Mo-for-Si substitution at the (131) twin interface in TiSi2 with the C54 structure, substituting on the most open Si site, one solute atom per 0.73 nm², with a the shortest axis and c the longest | DFT (r2SCAN) (remark: not checked against measurements) | segregation energy from a substitutional site in bulk TiSi2 (negative if bound) -0.74 eV
molybdenum substituted for titanium at the coherent interface between C54-phase TiSi2(001) and oxygen-terminated alpha-quartz SiO2(0001), substituting on the most compressed Ti site, one solute atom per 0.59 nm², matched at 1:1 surface cells, rotated by 0.1°, SiO2 strained by -2.9% and -3.4%, with a the shortest axis and c the longest | DFT (r2SCAN) (remark: not checked against measurements; an idealized interface, with no sites tried inside the SiO2) | segregation energy from a substitutional site in bulk TiSi2 (negative if bound) 1.67 eV
W substituting for Ti at the coincidence interface of C54 TiSi2(001) with Ru(0001), 1 solute atom per 0.79 nm², 1:3 surface cell match, 29.9° rotation, Ru strained by 2% and 1.4%, a < b < c setting | RPBE (remark: not checked against measurements; an idealized interface, with no sites tried inside the Ru) | segregation energy from a substitutional site in bulk TiSi2 (negative if bound) (most stable site) 0.09 eV
Ru substituting for Si at the coincidence interface of C54 TiSi2(001) with two sheets of graphene, one solute per 0.59 nm², 1:4 surface-cell ratio, relative rotation 0.1°, graphene under -2.8% and -3.4% strain, lattice constants a < b < c | rev-vdW-DF2 (remark: not checked against measurements; an idealized interface, with no sites tried inside the graphene) | segregation energy from a substitutional site in bulk TiSi2 (negative if bound) (most stable site) -2.31 eV